DFT results

With hybrid DFT (HSE06), we obtain for an oxygen–aluminum divacancy (Vac<sub>O</sub>–Vac<sub>Al</sub>) in θ-Al<sub>2</sub>O<sub>3</sub> (spin-1/2 complex with net charge 0 and nearly Cs symmetry, on the aluminum and oxygen sites with 4 O and 3 Al neighbors at mean distances of 1.77 and 1.83 Å respectively) a net spin on all the Al atoms of -0.01 electrons and a net spin on all the O atoms of 1.01 electrons.
With DD-PBE0 on HSE06 geometries, we obtain for Al on Hf's site next to a vacancy of O in HfZrO4 (Pc) (polar orthorhombic phase, Hf and Zr in alternate (001) planes, charge +2, spin 1/2, on the O site with 2 Hf and 2 Zr at a mean 2.19 Å, about C1 symmetry) a net spin on all the Al atoms of -0.01 electrons, a net spin on all the Hf atoms of -0.01 electrons, a net spin on all the O atoms of 1.03 electrons and a net spin on all the Zr atoms of -0.01 electrons.
With DD-PBE0 on HSE06 geometries, we obtain for the hydrogen–vacancy complex (H<sub>i</sub>–Vac<sub>Al</sub>) in 2H-AlN (charge q = 0, electron spin 1, symmetry ≈ Cs) a net spin on all the Al atoms of 0.01 electrons, a net spin on all the H atoms of 0.01 electrons and a net spin on all the N atoms of 1.98 electrons.
Calculations on the vacancy–aluminum complex (Vac<sub>Zn</sub>–Al<sub>Zn</sub>) in wurtzite OZn (0 charge state, S = 1/2, symmetry close to C1) with r2SCAN on HSE06 geometries yield a net spin on all the Al atoms of 0.00 electrons, a net spin on all the O atoms of 0.92 electrons and a net spin on all the Zn atoms of 0.08 electrons.